Calculated properties

| compound | case | observed | method | remark | result |
|---|---|---|---|---|---|
| junction between HgxCd1−xS (x = 0.1875) and CdS (substrate: InP(001)) | - | - | HSE06 with spin–orbit coupling | - | conduction-band offset (CdS minus Hg0.1875Cd0.8125S) 0.247 eV; valence-band offset (Hg0.1875Cd0.8125S minus CdS) 0.118 eV; calculated Eg(Hg0.1875Cd0.8125S) 1.727 eV; calculated Eg(CdS) 2.092 eV |
| PdBi2/InAlAs2 (001) Schottky junction | - | - | r²SCAN with HSE06 band edges | this method failed its lab check | Schottky barrier Φn 0.64 eV; Schottky barrier Φp 0.72 eV |
| SiC (110) (F-43m)/La2Zr2O7 (110) (Fd-3m) junction | - | - | r²SCAN+rVV10 | - | ideal work of separation 1.37 J/m²; shortest interatomic distance across the interface 1.67 Å; interface dipole (ID) 1.50 eV |
| YSi2 (10-11) (P6/mmm)/NbO (100) (Pm-3m) junction | - | - | r²SCAN+rVV10 | - | ideal work of separation 2.63 J/m²; shortest interatomic distance across the interface 2.56 Å; Φ(YSi2) − Φ(NbO) 0.70 eV |
| TiSi2/Si (100) Schottky junction, with N segregated at the interface | - | - | r²SCAN | - | γ_int 1.24 J/m² |
| LaOBr (001) (P4/nmm)/Pt (100) (Fm-3m) junction | - | - | r²SCAN+rVV10 | this method missed its lab check | zero-frequency relative permittivity of the film in the normal direction 11.1 |
| AgGaTe2 (110) (I-42d)/SrBi2O4 (100) (C2/m) junction | - | - | r²SCAN+rVV10 | - | ideal work of separation 0.25 J/m²; shortest interatomic distance across the interface 1.93 Å; interface dipole (ID) 2.00 eV |
| GaAs (110) (F-43m)/CuBr (110) (F-43m) | - | the interface of GaAs with CuBr: valence band offset = 0.85 eV (GaAs's edge is the higher, photoemission), conduction band offset = 0.74 eV (in size, photoemission) | HSE06 | not checked against measurements | valence-band offset (GaAs minus CuBr) 0.45 eV; conduction-band offset (GaAs minus CuBr) -0.40 eV |
| CdTe (110) (F-43m)/CaHCl (001) (P4/nmm) junction | - | - | r²SCAN+rVV10 | - | ideal work of separation 0.17 J/m²; shortest interatomic distance across the interface 3.68 Å; interface dipole (ID) -0.03 eV |
| Cu3NbSe4 (110) (P-43m)/BaB2Se6 (001) (Cmce) junction | - | - | r²SCAN+rVV10 | - | ideal work of separation 0.41 J/m²; shortest interatomic distance across the interface 2.33 Å; interface dipole (ID) 0.05 eV |
| Pb(001) on TaSi2(10−11) (C40 structure) | - | - | r²SCAN+rVV10 | - | ideal work of separation 1.42 J/m²; metal–substrate work of adhesion Wa (not exceeding 2σ_metal) 0.93 J/m²; Young's contact angle 0 degrees; equilibrium interfacial distance d0 1.90 Å |
| MgNb2O6 (010) (Pbcn)/ZrO2 (110) (Fm-3m) junction | - | - | r²SCAN+rVV10 | - | ideal work of separation 1.86 J/m²; shortest interatomic distance across the interface 1.88 Å; interface dipole (ID) 1.90 eV |
| P4/nmm WO3(001) on Pna21 CdP2(100) | - | - | r²SCAN+rVV10 with HSE06 band edges | - | valence-band offset (WO3 minus CdP2) -2.01 eV; conduction-band offset (WO3 minus CdP2) -2.46 eV |
| F in an interstitial site at the interface between TiGe2(010) and the Ge(001) substrate | 2D concentration of 1.24×10¹⁴ atoms per cm² | - | r²SCAN | another sort of site lies lower; the Fermi level reaches a band edge; an idealized interface; this method failed its lab check | ΦBn 0.35 eV; Schottky barrier height for holes 0.00 eV |
| Ir2Si/Si (100) Schottky junction, with Bi segregated at the interface | - | - | r²SCAN | - | γ_int 0.20 J/m² |
| KCl (110) (Fm-3m)/CuGaTe2 (110) (I-42d) junction | - | - | r²SCAN+rVV10 | - | ideal work of separation 0.43 J/m²; shortest interatomic distance across the interface 2.48 Å; interface dipole (ID) -2.01 eV |